Calculated properties

ZrB2 (P6/mmm, no. 191), Co solute, chemical-potential range limited by precipitation of the pure elements or by vacancies forming spontaneously, without other compounds as competing phases by RPBE on r²SCAN geometries (remark: not checked against measurements; may not be converged with the cell's size; this route is in doubt) -> Zr-rich equilibrium activation enthalpy of interstitial diffusion, with its most stable site as the zero of energy 6.29 eV, B-rich equilibrium activation enthalpy of interstitial diffusion, with its most stable site as the zero of energy 6.16 eV
Nb(110) with 3.3 F/nm² on the terrace, etch step *NbOF + *F → NbOF2(g) (the Nb is an adatom, and takes F from the terrace), 1.23 nm² supercell by rev-vdW-DF2//r²SCAN+rVV10 (remark: not checked against measurements; a higher saddle may lie on the way; the open-shell product is less sure) -> overall barrier including desorption (largest rise from any state to a later one) 4.41 eV
a-In–Ga–Zn–O with cation ratio In:Ga:Zn = 5:1:6, O atom (bonded to 1 In and 3 Zn; 3.26 Å from the defect) at an O vacancy (charge 0; the missing O was bonded to 1 In and 3 Zn; nearest metals In at 1.5 Å, Zn at 1.5 Å, Zn at 2.4 Å, Zn at 2.9 Å and In at 3.5 Å) by LAK on r²SCAN geometries (remark: such values missed their lab check; a learned potential made the glass; it may ionize in a larger cell) -> ¹⁷O C_Q 2.30 MHz
polar Pca2₁ orthorhombic Hf0.5Zr0.5O2, (111) film, εxx = εyy = -2%, single SQS cell (Hf16Zr16O64) by r²SCAN+rVV10 -> effective number of nearest neighbors of Hf 6.8, average bond distance of Hf to its bonded neighbors 2.119 angstrom, effective number of nearest neighbors of Zr 6.8, average bond distance of Zr to its bonded neighbors 2.131 angstrom, effective number of nearest neighbors of O 3.4, average bond distance of O to its bonded neighbors 2.123 angstrom
stack of α-In2Se3 (fourfold side up), α-In2Se3 (fourfold side down) and α-In2Se3 (fourfold side down) (bottom to top) in AcBbA BaAcB AbBcA stacking, sites labeled bottom to top, uppercase for anions and lowercase for cations by optB86b-vdW (remark: not checked against measurements; rough, as the gap is nearly or fully closed) -> interlayer binding energy per interface 19.28 meV/Å^2, potential step ΔV (upper minus lower vacuum) -586.2 mV, 2D polarization Pz (+z upward, normal to the layers) -5.190 pC/m
reaction Co(EtCp)2* → Co(cyclo[C(CHCH3)CHCHCHCH])(EtCp)* + H* on Si-terminated CoSi2(111) by optB88-vdW//rev-vdW-DF2 (remark: this method puts whole depositions too far uphill) -> ΔrE for separately adsorbed species 0.10 eV
AlH2F adsorbed on the W(110) surface by detailed balance with unit sticking on rev-vdW-DF2 (remark: this method missed its lab check on binding energies; some starts fell apart, so it may be short-lived) -> log10 k_des(200 °C) in s⁻¹ -17.7, log10 k_des(300 °C) in s⁻¹ -11.8, log10 k_des(400 °C) in s⁻¹ -7.7
gas-phase reaction SiHMe(OEt)2 + H2O → SiMe(OH)(OEt)2 + H2 by transition-state theory on CCSD(T)//PBE0-D3(BJ) (remark: not checked against measurements; the barrier from the reactants' complex may be much higher) -> log10 of the pseudo-first-order rate coefficient (s⁻¹) at 200 °C under 100 Pa of the co-reactant -13.8, log10 of the pseudo-first-order rate coefficient (s⁻¹) at 300 °C under 100 Pa of the co-reactant -11.1, log10 of the pseudo-first-order rate coefficient (s⁻¹) at 400 °C under 100 Pa of the co-reactant -9.2
AlN(0001) fully covered by NH2 and NH3 in a 3:1 ratio, one per top Al site, reaction N-H* + Si(nPr)(OMe)3 → N-Si(nPr)(OMe)2* + MeOH (Si(nPr)(OMe)3 = trimethoxy(propyl)silane), surface cell area 1.00 nm² by rev-vdW-DF2//r²SCAN+rVV10 (remark: r2SCAN+rVV10 missed its lab check on barriers; a higher saddle may lie on the way; the polar slab has an unscreened field) -> Ea from the adsorbed state 1.67 eV, apparent barrier (transition state vs. separated reactants) 0.94 eV
Si(001)–Si3N4 interface, N atom (bonded to 3 Si at 1.70 to 1.72 Å; 2.6 Å from the defect's centre; 2.1 Å into the amorphous Si3N4 from the interface) at interstitial H (charge -1; 1.1 Å into the amorphous Si3N4 from the interface) in a stack by PBEsol ΔSCF on HSE06 geometries (remark: atoms' shifts narrowly missed their lab check; one small model of the interface) -> XPS binding-energy shift of N 1s from the same atom's defect-free value -0.39 eV, ΔEB^initial(N 1s) vs. the same atom without the defect -0.39 eV, final-state contribution to the N 1s core-level shift relative to the same atom without the defect 0.00 eV
hafnon (HfSiO4), V_{Hf} center, spin-polarized, total moment 0 μB at charge state -2 and 1 μB at charge state -3 by DD-r²SCAN (remark: one charge is never the lowest (negative U)) -> total mass-weighted distortion ΔQ (-2/-3) 6.26 amu^½ Å, maximum ionic displacement between the -2 and -3 charge states 0.87 angstrom
hydrogenated amorphous carbon (a-C:H) with 36% H (modelled as C96H54), reaction C=C + HF → C(F)-CH of one molecule with one C=C bond, at one 1.34 Å bond picked for a low transition state, with the attacked C bonded to 3 C, and the double bond's other C to 1 H and 2 C at angles of 116° and 128° to the bond by r²SCAN on r²SCAN+rVV10 geometries (remark: not checked against measurements; the glass is a bond-switching model) -> ΔE(free molecule + empty glass → pre-reaction complex) -0.26 eV
SiBr2I on the Si-terminated C49-TiSi2(021) surface (a < c < b) by rev-vdW-DF2 (remark: this method missed its lab check; the surface itself rearranges; a bond is so stretched that an adsorbate may be little more than its pieces; some starts fell apart, so it may be short-lived) -> E_f (vs. HBr(g), SiH4(g), HI(g), H2(g)) -3.51 eV
amorphous Ta2O5 film surface with an areal OH density of 4.7/nm², HfCl4 adsorbed on a full inhibitor layer of butanethiol (bound by BuSH + OH* → C4H9S* + H2O; 3.1 per nm²), surface cell area 1.27 nm² by transition-state theory on HSE06-D3(BJ)//r²SCAN+rVV10 (remark: not checked against measurements; one patch of a glass that a learned potential made; the slab has a lower form; with estimated vibrations) -> Arrhenius activation energy Ea,des for desorption of the intact molecule, T = 250 °C 1.65 eV, 150 °C rate constant for desorption as the intact molecule, as log10(k/s⁻¹) -2.2, 250 °C rate constant for desorption as the intact molecule, as log10(k/s⁻¹) 1.6, 350 °C rate constant for desorption as the intact molecule, as log10(k/s⁻¹) 4.1
vacancy-compensated Er-doped Hf0.5Zr0.5O2 (monoclinic, P21/c) with 6.25% Er on cation sites and 1.56% vacancies on O sites, εxx = εyy = +2% referred to the polar phase's (111) plane, this phase's own lowest-energy orientation, one SQS realization, Hf15Zr15Er2O63 by r²SCAN+rVV10 (remark: not checked against measurements; 4f levels left out) -> calculated energy band gap (counting any defect levels) 4.08 eV
gaseous HfCp2Me2 by PBE0-D3(BJ) -> min. d(Hf-C) (central atom–ligand) 2.247 angstrom, maximum centre–ligand Hf–C bond distance 2.531 angstrom, intrinsic atomic orbital partial charge on the central hafnium 1.31 e, Bader charge of the central Hf atom 2.19 e
(Ca, Ta) co-doped monoclinic ZrO2 (P21/c) with 3.12% Ca and 6.25% Ta on the cation sites, σ = 0, single SQS configuration, Zr29Ta2CaO64 by DFT-LDA (remark: not checked against measurements) -> ΔE relative to the polar Pca2_1 phase -37.4 meV per formula unit
Ni (Fm-3m, no. 225), interstitial carbon atom at the 1/2⟨110⟩ edge dislocation, slip vector 1/2⟨110⟩ on (111), line sense along ⟨112⟩, one defect per 8.7 Å of dislocation length by RPBE -> distance between C and its closest neighboring atom in the bulk 1.86 angstrom, Löwdin charge of C in the bulk -0.98 e, local magnetic moment of C in the bulk host (Hirshfeld partitioning) 0.02 μ_B
B2 TiOs, at the r2SCAN equilibrium geometry by PBEsol + Boltzmann transport with a constant mean free path (remark: not checked against measurements) -> transverse orbital magnetoresistance Δρ/ρ at Bλ = 100 T nm (averaged over three axes) 0.71 %, transverse orbital magnetoresistance Δρ/ρ at Bλ = 1000 T nm (averaged over three axes) 39 %, orbital Δρ∥/ρ0 averaged over three axes at Bℓ = 100 T·nm 0.081 %, orbital Δρ∥/ρ0 averaged over three axes at Bℓ = 1000 T·nm 1.4 %
B-Nb2O5 (C2/c, no. 15), Sn_{Nb} center by r²SCAN with HSE06 band edges + a polaron self-interaction correction (remark: a charge may not be stable; the host's gap is unsure; the carriers probably lie mostly on the host's atoms; this method missed its lab check) -> trap level Et − Ev (0/-) 1.00 eV, trap depth Ec − Et (0/-) 3.06 eV
extra H atom at an interstitial site near the amorphous Al2O3/amorphous InGa3Zn2O8 interface, 0.6 Å from interface 1 in a-Al2O3, bonded to 1 O for q = +1 and to 2 O for q = -1 by HISS (remark: one site in one model; a metastable level in HSE06; the H stays a proton, with its electrons on the stack's own atoms; the same calculation in HSE06 missed its lab check) -> thermodynamic charge-state transition energy (0/-1) measured from the valence band top of amorphous InGa3Zn2O8 2.59 eV
amorphous form of Ga2O3, Ga atom (bonded to 5 O at 1.81 to 2.25 Å), pristine, quenched model 1 by r²SCAN (remark: such values missed their lab check; a learned potential made the glass) -> ⁷¹Ga NMR quadrupolar coupling parameter C_Q 21.5 MHz, quadrupolar asymmetry parameter ηQ 0.89
MoN adsorbed on Mo/N-terminated β-Mo2N(001) by optB88-vdW//rev-vdW-DF2 (remark: the same calculation in rev-vdW-DF2 missed its lab check) -> energy of formation from Mo(s), NH3(g) and H2(g) 1.19 eV
wurtzite GaN (P63mc, no. 186), O_{i} center, minimum-energy configuration at every charge state by r²SCAN (remark: the same atoms are lower as another defect; not checked against measurements) -> lowest principal value of the elastic dipole tensor for q = +1, EF = E_VBM (positive = expansive) 11.3 eV, intermediate principal double-force moment of the defect (elastic dipole, positive = expansive), charge +1, Fermi level at the top of the valence band 13.1 eV, largest principal value of the elastic dipole tensor in charge state +1 with the Fermi level at the VBM (positive for lattice expansion) 21.6 eV
gaseous Zn2(C6H12NS2)4 in the saturated vapor over solid Zn2(C6H12NS2)4 (C6H12NS2 has SMILES CCN(C(=S)[S-])C(C)C), crystal of discrete molecules packed in P21/c, 2 f.u. in the primitive cell by r²SCAN+rVV10//rev-vdW-DF2 (remark: the same calculation in rev-vdW-DF2 missed its lab check on differences between like compounds; melting and decomposition are ignored) -> amount fraction at the temperature at which the equilibrium vapour pressure is 1 Torr 2.1e-07
(Y, V) co-doped rutile TiO2 with 1 Y and 1 V on Ti sites in 8 formula units, minimum-energy arrangement among those tried, cell and ions relaxed to zero stress, Cm, a ≤ b along the undistorted rutile axes, single-domain state, fixed cell, 0 K by DFT-LDA (remark: the same calculation in r2SCAN+rVV10 missed its lab check; functionals give different forms of the rutile cell; the cell is polar, so this may be a frozen ferroelectric's response; undoped rutile TiO2 comes out much too soft) -> Tr(ε_static)/3 71.3, εs along a 61.6, static relative permittivity along the b axis 61.6, zero-frequency relative permittivity for E ∥ c 90.5
pair of neutral Mo and Hg atoms in vacuum, lowest state found, referenced to the free atoms by scalar-relativistic r²SCAN (remark: not checked against measurements) -> pair interaction energy at an interatomic distance of 2.6 Å -0.094 eV, pair interaction energy at an interatomic distance of 2.8 Å -0.287 eV
threefold-coordinated N with a dangling bond (bonded to three Ga) near the HfO2/GaN(0001) interface, in GaN, 1.2 Å from interface 2 (HfO2 on N-face GaN(000-1)), EF at the GaN VBM, referenced to molecular H2 by r²SCAN (remark: one site in one model; not checked against measurements) -> formation energy in charge state 0, referenced to the H-passivated site 2.27 eV, formation energy in charge state -1, referenced to the H-passivated site 2.48 eV
polar orthorhombic (Pca21) HfO2 with Ti on 12.5% of the cation sites, biaxially strained (0%) (111) film, one Hf28Ti4O64 special quasi-random supercell, monodomain state, direction 1 the long axis and direction 3 the polar axis, with P measured from fluorite by r²SCAN (remark: not checked against measurements) -> elastic stiffness constant C11 259 GPa, elastic stiffness constant C22 386 GPa, elastic stiffness constant C33 381 GPa, elastic stiffness constant C23 109 GPa, elastic stiffness constant C13 51 GPa, elastic stiffness constant C12 88 GPa
interstitial N at the coincidence interface of Si-terminated CoSi2(111) with N-terminated WC-type TaN(0001), lowest-energy site, one solute atom per 0.86 nm², 7:12 surface unit cell match, twist angle 10.9°, TaN strain -2.2% and -2.2% by r²SCAN (remark: an idealized interface, with no sites tried inside the TaN; a lower structure may exist; the clean interface may be only metastable) -> nearest Si neighbour distance from the N solute 1.79 angstrom, nearest Co neighbour distance from the N solute 1.93 angstrom, Bader charge on the N solute atom -2.26 e, N solute Voronoi volume 9.6 Å3
RhSi (Pnma, no. 62), Si_{i} center by r²SCAN (remark: not checked against measurements) -> migration volume along c 1.3 Å3, Vineyard attempt frequency along c 1.7 THz, magnitude of the imaginary frequency at the saddle point along c 4.2 THz
pristine Ru(0001), reaction HfCp(NMe2)3 → Hf(C5H5)(NMe2)2* + NMe2* (HfCp(NMe2)3 = (cyclopentadienyl)tris(dimethylamido)hafnium) at a full inhibitor layer of acetic acid (bound by AcOH → C2H3O2* + ½ H2; 7.6 per nm²), less one molecule per cell,, surface cell area 1.57 nm² by rev-vdW-DF2//r²SCAN+rVV10 (remark: not checked against measurements; from a constrained structure, not a true saddle) -> apparent barrier (transition state vs. separated reactants) 3.95 eV, Ea from the adsorbed state 4.49 eV, shift of the transition-state energy by the inhibitor, inhibited less uninhibited surface, each at its best site 5.73 eV